Calculated properties

compound	symmetry	theory	reflectivity at 589 nm [%]	n at 589 nm	optical extinction coefficient at a wavelength of 589 nm	n at 193 nm	optical extinction coefficient at a wavelength of 193 nm
B2 RhAl	Pm-3m	OFR2	45.55	2.876	2.470	2.202	1.786